First-principles data

compound & symmetry & system & method & calculated band gap [eV] \\
\hline
Pd$_4$CuIn & P3m1, no. 156 & at the lattice parameters of Ag$_4$CuIn & PBEsol+DMFT & 0.00 \\
Sn$_2$GeSi$_7$ & R3m, no. 160 & - & SOGGA & 0.00 \\
Hf2InGa & P4/mmm & - & r²SCAN+SOC & 0.00 \\
MgScZr$_2$N & P4/mmm, no. 123 & at the lattice parameters of MgScTi$_2$N & DFT-LDA & 0.00 \\
Zr$_4$AgSnC$_2$ & P-6m2, no. 187 & - & HSE & 0.00 \\
VCo$_2$Zn & Fm-3m, no. 225 & - & TM & 0.00 \\
SnCdSeTe & Pm & on the lattice of SnGeSeTe & HSE & 0.00 \\
ZrPt$_2$Zn & P4/mmm, no. 123 & - & r²SCAN & 0.00 \\